cubic IrSn$_{2}$ (Fm$\bar{3}$m), biaxially strained by -0.8% in the (001) plane by HSE06 → calculated band gap 0.00 eV [lab value: unstrained IrSn2 (Fm-3m): band gap = 0 eV (a metal, no gap)]